Calculated properties

compound, space group, case, theory, remark, result
InGaZnO4, P2/m, "fluorine interstitial (F_i), ordered cation arrangement, net magnetization 3 μB (q = +2), 2 μB (q = +1), local-minimum rather than ground-state structure for q = +1", HSE06, the same atoms are lower as another defect; from an extrapolated curve; such values missed their lab check, "relaxation energy (charge +2, from the geometry of charge +1) 0.85 eV; Huang Rhys factor (charge +2, from the geometry of charge +1) 30"
GaN, -, "ruthenium interstitial (Ru_i), μ_tot(q = +1) = 1 μB, μ_tot(q = 0) = 0 μB, q = 0 in a metastable atomic configuration", r2SCAN, one charge is never the lowest (negative U); one charge would lose its carrier to a band; from an extrapolated curve; such values missed their lab check, "relaxation energy (charge 0, from the geometry of charge +1) 1.02 eV; Huang Rhys factor (charge 0, from the geometry of charge +1) 54"
AlN, -, "nitrogen-site vacancy (V_N), total magnetic moment 0 μB for q = -1 and 1 μB for q = -2", HSE06, the spin is unsure; a lower electronic state was found; such values missed their lab check, "relaxation energy (charge -1, from the geometry of charge -2) 1.00 eV; Huang Rhys factor (charge -1, from the geometry of charge -2) 25; effective phonon energy (charge -1, along the -1/-2 configuration coordinate) 34 meV; relaxation energy (charge -2, from the geometry of charge -1) 0.89 eV; Huang Rhys factor (charge -2, from the geometry of charge -1) 22; effective phonon energy (charge -2, along the -1/-2 configuration coordinate) 34 meV"
zinc-blende SiGe, -, "palladium-on-silicon substitution (Pd_Si), ordered alloy, total magnetic moment 0 μB for q = 0 and 1 μB for q = -1", DD-r2SCAN, the same atoms are lower as another defect; the spin is unsure; such values missed their lab check, "relaxation energy (charge 0, from the geometry of charge -1) 0.16 eV; Huang Rhys factor (charge 0, from the geometry of charge -1) 14; effective phonon energy (charge 0, along the 0/-1 configuration coordinate) 11 meV; relaxation energy (charge -1, from the geometry of charge 0) 0.13 eV; Huang Rhys factor (charge -1, from the geometry of charge 0) 14; effective phonon energy (charge -1, along the 0/-1 configuration coordinate) 9 meV"
beta-Si3N4, -, "complex formed by a silicon-on-nitrogen antisite and a nitrogen-site vacancy (Si_N–V_N), 3-fold Si-coordinated N site (mean distance 1.73 Å) and 3-fold Si-coordinated N site (mean distance 1.74 Å), total magnetic moment 1 μB for q = +3 and 0 μB for q = +2", HISS, the pair isn't bound at some charges; such values missed their lab check, "relaxation energy (charge +3, from the geometry of charge +2) 0.73 eV; Huang Rhys factor (charge +3, from the geometry of charge +2) 12; effective phonon energy (charge +3, along the +3/+2 configuration coordinate) 49 meV; relaxation energy (charge +2, from the geometry of charge +3) 0.79 eV; Huang Rhys factor (charge +2, from the geometry of charge +3) 13; effective phonon energy (charge +2, along the +3/+2 configuration coordinate) 52 meV"
ZnO, -, "complex formed by an oxygen-site vacancy and an oxygen-site vacancy (V_O–V_O), total magnetic moment 1 μB for q = +1 and 0 μB for q = 0", HSE06, one charge is never the lowest (negative U); the pair isn't bound at some charges; such values missed their lab check, "relaxation energy (charge +1, from the geometry of charge 0) 0.90 eV; Huang Rhys factor (charge +1, from the geometry of charge 0) 51; effective phonon energy (charge +1, along the +1/0 configuration coordinate) 14 meV; relaxation energy (charge 0, from the geometry of charge +1) 1.02 eV; Huang Rhys factor (charge 0, from the geometry of charge +1) 46; effective phonon energy (charge 0, along the +1/0 configuration coordinate) 19 meV"
alpha-quartz SiO2, -, "complex formed by a boron-on-silicon substitution and an oxygen-site vacancy (B_Si–V_O), μ_tot(q = +1) = 0 μB, μ_tot(q = 0) = 1 μB, q = +1 in a metastable atomic configuration", HSE06, such values missed their lab check, "relaxation energy (charge +1, from the geometry of charge 0) 2.23 eV; Huang Rhys factor (charge +1, from the geometry of charge 0) 57; effective phonon energy (charge +1, along the +1/0 configuration coordinate) 35 meV; relaxation energy (charge 0, from the geometry of charge +1) 2.84 eV; Huang Rhys factor (charge 0, from the geometry of charge +1) 52; effective phonon energy (charge 0, along the +1/0 configuration coordinate) 51 meV"
Si, -, "germanium interstitial (Ge_i), μ_tot(q = +1) = 1 μB, μ_tot(q = 0) = 0 μB, q = +1 in a metastable atomic configuration", r2SCAN, one charge is never the lowest (negative U); such values missed their lab check, "relaxation energy (charge +1, from the geometry of charge 0) 0.25 eV; relaxation energy (charge 0, from the geometry of charge +1) 0.31 eV"